Computed values

Formula	Symmetry	System	Theory	Remark	Result
PbGeS2	Amm2	-	r²SCAN+rVV10	-	formation energy from the elements -0.48 eV atom⁻¹
Lu₃AgGa₂	P4/mmm, no. 123	-	r²SCAN+D3(BJ)	-	calculated Eg 0.00 eV
AlSiCN	P3m1, no. 156	4 GPa	LAK	-	average volume per atom 10.3 Å^3/atom
ZrNbAl	P6₃/mmc, no. 194	-	HSE	-	electronic density of states near the Fermi level (within about 0.2 eV) 0.320 states/eV per atom; arithmetic mean of the Voigt and Reuss shear moduli 75.25 GPa; aggregate Young's modulus Y (VRH) 191.2 GPa; stiffness matrix element C11 249.0 GPa; stiffness matrix element C12 111.5 GPa; stiffness matrix element C13 55.12 GPa
CsRb₃Mg₄Bi₄	I4mm, no. 107	-	MACE-MPA-0 (machine-learned potential)	-	K0 18 GPa
ordered Si₀.₅Ge₀.₁₂₅Sn₀.₃₇₅	P2, no. 3	+1.2% [001] uniaxial strain	SOGGA	-	electronic density of states near the Fermi level (within about 0.2 eV) 0.049 states/eV per atom; strain energy per atom 0.795 meV atom⁻¹; σ (uniaxial, tension positive) 0.886 GPa
VW3	Immm	-	MACE-MPA-0 (machine-learned potential)	without LO-TO splitting	highest-frequency Γ mode without LO–TO splitting 270 1/cm
Ru3ZrSi2	P-3m1	-	GGA-PBEsol	-	polycrystalline longitudinal elastic wave velocity vl 6.515 km s⁻¹; transverse sound velocity vt of the polycrystalline aggregate 3.344 km s⁻¹; Debye temperature (elastic) 465.1 K
MgAg₂SnSe₃Te	Cm, no. 8	-	r²SCAN	-	electron effective mass 0.09 m_0
Al₃PO₇	R3m, no. 160	-	SevenNet-0 (machine-learned potential)	-	average volume per atom 10.4 Å^3/atom
Pt₂Rh₃Au₄	Fmm2, no. 42	-	HSE	-	magnetization M 0.54 Bohr magnetons per atom
Mg₂GaPN₄	Pmn2₁, no. 31	+1.6% isotropic strain within the (001) plane	GGA-PBEsol	without LO-TO splitting	highest-frequency Γ mode without LO–TO splitting 915 1/cm
LiCa₂PSe	P4/mmm, no. 123	-3% isotropic strain within the (001) plane	DD-r²SCANH	-	calculated direct gap Eg,dir 2.610 eV
BaHgSbH	P4/nmm, no. 129	-	PET-MAD-S 1.6 (machine-learned potential)	-	formation energy from the elements -0.58 eV atom⁻¹
Sr₂N₂H	C2/c, no. 15	-	r²SCAN	-	average volume per atom 18.0 Å^3/atom
Sc₃Se₂S	Immm, no. 71	ε = +2% along [001], all other strain components zero	SevenNet-0 (machine-learned potential)	-	minimum optical phonon frequency ω_min at the Γ point (imaginary modes negative) 75.29 1/cm
YAuSO	Cm, no. 8	-	DFT-LDA	-	calculated Eg 1.33 eV
MgTiCuZn	F-43m	+3% biaxial strain in the (110) plane	AM05	-	electronic density of states near the Fermi level (within about 0.2 eV) 0.553 states/eV per atom; average vF 4.015 10⁵ m/s; strain energy per atom 16.76 meV atom⁻¹; avg. in-plane stress (+ = tension) 5.710 GPa
Nb2C	P-3m1	-	rSCAN	-	electronic density of states near the Fermi level (within about 0.2 eV) 0.326 states/eV per atom; average vF 3.395 10⁵ m/s
ScGeSe₃	R3̄, no. 148	-	HSE06+D3(BJ)	-	arithmetic mean of the Voigt and Reuss shear moduli 24.95 GPa; aggregate Young's modulus Y (VRH) 61.43 GPa; stiffness matrix element C11 109.7 GPa; stiffness matrix element C12 25.18 GPa; stiffness matrix element C13 14.65 GPa; stiffness matrix element C33 46.61 GPa
Pd₅Zn	P6̄2m, no. 189	-	GGA-PBEsol	-	minimum optical phonon frequency ω_min at the Γ point (imaginary modes negative) 92.18 1/cm; ab-plane electron-phonon resistivity at 300 K 19.38 μΩ·cm; phonon-limited resistivity along the c axis at 300 K 35.57 μΩ·cm; λep 0.233; average distance an electron travels between collisions at 300 K 7.051 nm
ordered ZnS₀.₇₅Se₀.₂₅	Pmm2, no. 25	-	r²SCAN	-	calculated Eg 2.35 eV
GaSnSb	P-3m1	-3% uniaxial strain along [1-100]	LAK	-	electronic density of states near the Fermi level (within about 0.2 eV) 0.015 states/eV per atom
Li₂TeI₃Br₃	Cm, no. 8	-	rVV10	-	formation energy from the elements -1.07 eV atom⁻¹
LaZrCo2Si2	P-3m1	-	HSE12s+SOC	-	calculated Eg 0.00 eV
TiPtRhZn	I-4m2	-	GGA-PBEsol	doubtful: two programs disagree under PBEsol	ρ0λ within the basal plane 35.85 10⁻¹⁶ Ω m²
CdAt₃	C2, no. 5	-	PET-MAD-S 1.6 (machine-learned potential)	-	K0 8 GPa
Na₂CaSiSe₄	I4̄2m, no. 121	-	N12	-	static εr 14.1
BaCoNiP₂	I4̄m2, no. 119	-	LAK	doubtful: it includes the strain energy of another functional's geometry	formation energy from the elements -0.73 eV atom⁻¹
ordered Sb₂S₀.₅Se₂.₅	C2/m, no. 12	-	GGA-PBEsol	-	formation energy from the elements -0.20 eV atom⁻¹
Hf₂InC	R3̄m, no. 166	-	GGA-PBEsol	-	average volume per atom 17.2 Å^3/atom
Al₃PAsSb	C222₁, no. 20	-	r²SCAN+D3(BJ)	-	calculated Eg 1.54 eV